{"formula": "PO adsorbed on Ni/Si-terminated NiSi(111)", "xc": "rev-vdW-DF2", "q_Bader(ads) [e]": -1.32, "ΔΦ upon adsorption (1 adsorbate per 1.16 nm²) [eV]": 0.13, "highest harmonic vibrational frequency of the adsorbate [cm^-1]": 666}
{"formula": "gas-phase reaction O2 → 2 O", "xc": "PBE0-D3(BJ)", "remark": "not checked against measurements", "heat of reaction, ΔH, at 298 K [kJ mol⁻¹]": 512.8, "reaction entropy at 298 K and 1 bar [J/(mol K)]": 117}
{"formula": "amorphous InGaZnO_x (In/Ga/Zn molar ratio 1/1/2)", "case": "O atom (bonded to 1 In, 1 Ga and 1 Zn; 3.32 Å from the defect) at interstitial H (charge +1; as a hydroxyl; nearest metals Zn at 2.5 Å, Zn at 2.6 Å, In at 2.8 Å, Zn at 2.8 Å and Zn at 2.9 Å)", "xc": "HSE06 on r²SCAN geometries", "remark": "such values missed their lab check; a learned potential made the glass", "oxygen-17 quadrupolar coupling C_Q [MHz]": 4.58}
{"formula": "Ge-O bond cleavage in GeH3-OH by H3PO4 in aqueous solution", "case": "1 M etchant, 3 more waters treated explicitly, associative channel", "xc": "ωB97M-V/SMD//B3LYP-D4", "remark": "this method missed its lab check", "electronic energy ΔE of the prereaction complex referenced to the free reactants [kJ mol⁻¹]": -42.5, "E_elec rel. to isolated reactants (TS1, Ge-O formation, 2 × H transfer) [kJ mol⁻¹]": 2.3, "electronic energy of the adduct intermediate relative to the separated reactants [kJ mol⁻¹]": -4.2, "ΔE(TS2, Ge–O cleavage + H transfer) vs. separated reactants [kJ mol⁻¹]": 0.8}
{"formula": "(20-21)[1-210] symmetric tilt grain boundary in AlB2-type TiB2", "xc": "r2SCAN meta-GGA", "r_max of interstitial sites (site centre to nearest nucleus) [Å]": 1.74}
{"formula": "gas-phase dissociation TiMeCl3 → TiMeCl2 + Cl", "xc": "PBE0-D3(BJ)//ωB97X-D3(BJ)", "remark": "not checked against measurements", "BDE at 0 K [eV]": 4.16}
{"formula": "GaAs", "sg": "F-43m, No. 216", "case": "ordered alloy with Be on 1 of 8 Ga sites, charge-neutral Ga7BeAs8 cell with F-43m symmetry, under [111] uniaxial tensile stress, remaining stresses zero", "xc": "r2SCAN meta-GGA", "transverse strain ε_⊥ orthogonal to [1-10] and the load under an applied tensile strain of 1% [%]": -0.2, "transverse strain ε_⊥ orthogonal to [1-10] and the load under an applied tensile strain of 2.5% [%]": -0.5, "transverse strain ε_⊥ orthogonal to [1-10] and the load under an applied tensile strain of 5% [%]": -1.0, "transverse strain ε_⊥ orthogonal to [1-10] and the load under an applied tensile strain of 7.5% [%]": -1.4, "transverse strain ε_⊥ orthogonal to [1-10] and the load under an applied tensile strain of 10% [%]": -1.6, "transverse strain ε_⊥ orthogonal to [1-10] and the load under an applied tensile strain of 12.5% [%]": -1.8}
{"formula": "(0001) surface of β-Si3N4 with NH2 and NH coverages of 6.0 and 6.0 nm⁻²", "case": "C atom (bonded to 3 H and C; one of 3 alike) of intact adsorbed GaEt3, adsorbate coverage of 0.67 per nm²", "xc": "r²SCAN+rVV10", "shortest C–H bond length [Å]": 1.09, "d_max(C–H) [Å]": 1.10, "internuclear distance of the carbon-carbon bond [Å]": 1.53, "z coordinate relative to the highest non-hydrogen atom of the slab without adsorbate [Å]": 2.9}
{"formula": "TiB2(0001)/w-Al0.75Sc0.25N(0001)/TiB2(0001) junction in short circuit with Ti termination of both electrodes", "case": "abrupt-interface single-domain slab with 8 cation planes, minority cations forming ordered zigzag chains, film lattice imposed in plane on AlB2-type TiB2", "xc": "r²SCAN+rVV10", "remark": "not checked against measurements", "avg. out-of-plane polar cation–anion offset (bulk) [Å]": 0.55}
{"formula": "4H-SiC", "sg": "P6_3mc, No. 186", "case": "gallium substituting for silicon (Ga(Si)), 4H polytype, charge 0, spin 1/2, on the hexagonal site of Si, about C1 symmetry, nucleus: Si with 4 C at 1.87 to 1.90 Å, 4.86 Å from the atom with the most spin", "xc": "r²SCAN on HSE06 geometries", "N↑ − N↓ in the atom's Voronoi cell [electrons]": 0.007}
{"formula": "crystalline Rh(acac)3", "case": "molecular crystal, P21/c symmetry, primitive-cell Z = 4, hypothetical structure with the Cr analogue as template", "xc": "PBE0-D4//rev-vdW-DF2", "remark": "the same calculation in rev-vdW-DF2 missed its lab check on differences between like compounds; melting and decomposition are ignored; this method overstates metal-organics' vapor pressures, on average over tenfold", "log10(p_vap/Pa) at 25 °C": -3.5, "log10(p_vap/Pa) at 100 °C": 1.1, "log10(p_vap/Pa) at 150 °C": 3.1, "log10(p_vap/Pa) at 200 °C": 4.8, "sublimation point at 1 Torr [K]": 397}
{"formula": "reaction Ru(cyclo[C(C(CH3)2)CHCHC(CH3)CHCH])* → Ru* + cyclo[C(C(CH3)2)CHCHC(CH3)CHCH]* on Ru(10-11)", "xc": "harmonic transition-state theory on rev-vdW-DF2", "remark": "this method missed its lab check on barriers", "log10 k_f(200 °C) in s⁻¹": -1.0, "log10 k_f(300 °C) in s⁻¹": 1.3, "log10 k_f(400 °C) in s⁻¹": 3.0, "base-10 logarithm of the per-site reverse rate constant in s⁻¹ at 300 °C and unit coverages": -0.2}